Simulation summary

Q: What does r2SCAN+rVV10 give for the reaction C5HF6O2* + H2O → Hhfac + OH* at a full inhibitor layer of hexafluoroacetylacetone (enol) (bound by Hhfac → C5HO2F6* + ½ H2; 2.5 per nm²) on bare Ru(0001) (1.57 nm² cell)?
A: The H-O distance at the transition state (a bond that the reaction forms) is 0.98 Å, the O-H distance at the transition state (a bond that the reaction breaks) is 1.79 Å, the O-Ru distance at the transition state (a bond that the reaction breaks, shortest of 3) is 2.01 Å, the O-Ru distance at the transition state (a bond that the reaction breaks, longest of 3) is 3.08 Å, the C-Ru distance at the transition state (a bond that the reaction breaks, shortest of 3) is 2.16 Å and the C-Ru distance at the transition state (a bond that the reaction breaks, longest of 3) is 2.35 Å.

Task: estimate the ωB97M-V//ωB97X-D3(BJ) result for the gas-phase ion-pair formation e⁻ + SnHCl3 → SnHCl2⁺ + Cl⁻ + e⁻ (remark: not checked against measurements).
Answer: thermochemical threshold energy at 0 K 8.37 eV